Ag2Au6Sb (Cmmm) / r2SCAN meta-GGA / states at Fermi level with spin-orbit coupling 0.32 per eV per atom
intermetallic Ba2Ag3ZnBi4 (P-4m2) / r2SCAN+rVV10 / states at Fermi level with spin-orbit coupling 0.19 per eV per atom
intermetallic BaPtAuSn2 (P4/nmm) / r2SCAN meta-GGA / states at Fermi level with spin-orbit coupling 0.44 per eV per atom
potassium mercury bromide K2Hg2Br5 (C2/m) / r2SCAN+rVV10 / states at Fermi level with spin-orbit coupling 0.07 per eV per atom